Calculated properties

compound & space group & system & method & computed E$_{gap}$ [eV] \\
\hline
Cd2SeTe & P3m1 & -3% biaxial strain in the (0001) plane & mBJ & 1.2 \\
Ge7Si & Pmm2 & -1.5% biaxial strain in the (100) plane & PBE & 0.0 \\
lead sulfide PbS & - & two-dimensional crystal & MS2 & 1.8 \\
Pb2ZrTiO6 & P4mm & +1% uniaxial strain along [110] & HSE06 & 3.7 \\